First-principles data

| crystal | symmetry | theory | remark | E_mix (ref. NbSi2 and TiSi2, both Cmcm) [meV atom⁻¹] |
|---|---|---|---|---|
| TiNb3Si8 | Cm | LAK | doubtful: it includes the strain energy of another functional's geometry | 5.701 |